Calculated properties

Compound & Space group & Case & experiment & Method & Remark & Result \\
\hline
ordered Ga0.25Al0.75As0.25Sb0.75 & R3m & +1.5% [1-100] uniaxial strain & - & PBEsol & - & lowest optical-branch frequency at the BZ center (negative for an imaginary mode) 38.92 cm⁻¹ \\
Sc3Se2S2 & C2/m & (001)-plane biaxial strain: +3%, cell clamped out of plane & - & r2SCAN+SOC & - & DOS near E_F (about ±0.2 eV) 0.328 states/eV per atom \\
HfZnO3 & R-3 & - & - & r2SCAN & - & static ε_r 19.7 \\
MgBiO3 & R-3 & +1% biaxial strain in the (10-10) plane & - & LDA & - & cell volume per atom 13.6 Å^3/atom \\
CaSiTeO6 & P-6c2 & - & - & r2SCAN+D3(BJ)-ATM & - & static ε_r 8.6 \\
GaZnTi6 & Pm-3 & - & - & PBEsol & - & cell volume per atom 15.6 Å^3/atom \\
Co2LuLaSi2 & Imma & - & - & PET-OMat-S (machine-learned potential) & doubtful: it relaxed to a cell whose proportions differ from the given one's by over 8% & cell volume per atom 18.2 Å^3/atom \\
Pd3Sc2Mg & P4/mmm & - & - & r2SCAN & without LO-TO splitting & highest phonon wavenumber at q = 0 (without LO–TO splitting) 280 cm⁻¹ \\
Zr2MgC & P63/mmc & - & - & r2SCAN & - & crystal density 4.747 g/cm3; ⟨d_NN⟩ 2.551 Å; lattice parameter a 3.330 Å; unit-cell parameter c 15.94 Å; mean distance between the zirconium site and the 3 closest atoms 2.291 Å \\
Sn2Mg4BaSi & P4/mmm & using the BaMg4Ge2Si cell parameters & - & PBEsol & - & calculated E_gap 0.00 eV \\
Y2TaNbO8 & C2 & - & - & LDA & - & directionally averaged hole effective mass (harmonic mean) 1.787 m_0; highest zone-center phonon frequency of the computed cell 810.2 cm⁻¹; excess enthalpy over a mechanical mixture of C2/c YTaO4 and C2/c YNbO4 0.028 meV/atom \\
AlB3N3P & R3m & - & - & r2SCAN & - & cell volume per atom 8.5 Å^3/atom \\
TiGe3O8 & P2/m & - & - & r2SCAN+rVV10 & - & cell volume per atom 9.5 Å^3/atom \\
In2AsBi & I-42d & - & - & PET-MAD-S 1.6+D3(BJ) (machine-learned potential) & - & stiffness matrix element C44 29.08 GPa; Poisson's ratio (Voigt–Reuss–Hill average) 0.302; longitudinal wave speed c_L in a polycrystal 3.391 km s⁻¹; transverse sound velocity v_t of the polycrystalline aggregate 1.805 km s⁻¹; Θ_D (elastic) 188.3 K \\
Rb3CsTeHI & Imm2 & - & - & TASK & - & calculated E_gap 4.59 eV \\
Al7Ag & Pmmm & - & - & r2SCAN & - & DOS near E_F (about ±0.2 eV) 0.381 states/eV per atom \\
SnPbSSe & R-3m & (0001) plane strained biaxially by -3% & - & r2SCAN & - & lattice parameter a 4.113 Å; unit-cell parameter c 42.82 Å; crystal density 6.941 g/cm3; ⟨d_NN⟩ 2.942 Å; shortest bond length from Sn to its first coordination sphere 2.895 Å; longest Sn–X distance (X = first-shell neighbor) 2.971 Å \\
K4Li4TeSe3 & Pm & - & - & PBEsol & - & static ε_r 10.4 \\
ordered ScSi1.5Ge0.5 & R-3m & - & - & LDA & - & DOS near E_F (about ±0.2 eV) 0.800 states/eV per atom \\
ordered Hf0.5Ti0.5Ag2Al & P-6m2 & - & - & r2SCAN & - & DOS near E_F (about ±0.2 eV) 0.471 states/eV per atom \\
wurtzite indium monoantimonide & P63mc & (0001) plane strained biaxially by -4.5% & InSb (F-43m): thermal conductivity = 18 W/(m K) (1e+17 carriers per cm³, 273 K, n-type); unstrained InSb (F-43m): thermal conductivity = 0.18 W/(cm K) (300 K); unstrained InSb (zincblende, F-43m): thermal conductivity = 18 W/(m K) (298 K) & PET-OMAD-S (machine-learned potential) & - & lowest optical-branch frequency at the BZ center (negative for an imaginary mode) 27.46 cm⁻¹; directionally averaged lattice thermal conductivity κ_L at room temperature 4.975 W m-1 K-1; κ_ph(300 K) perpendicular to the c axis 4.260 W m-1 K-1; lattice contribution to the c-axis thermal conductivity at room temperature 6.406 W m-1 K-1; average lattice thermal conductivity of the isotopically pure crystal at room temperature 4.988 W m-1 K-1 \\
ordered Zr0.5Ti0.5NbN & Pm & using the ZrTiMo2N2 cell parameters & - & PBEsol & - & DOS near E_F (about ±0.2 eV) 0.425 states/eV per atom; directionally averaged bare plasma frequency 3.069 eV; bulk resistivity × MFP, directional mean 19.76 10⁻¹⁶ Ω m² \\
HgMg6O7 & I4/mmm & - & - & PBEsol & - & cell volume per atom 10.4 Å^3/atom \\
vanadium diboride (VB2) & R-3m & - & - & HSE06 & - & DOS near E_F (about ±0.2 eV) 0.136 states/eV per atom \\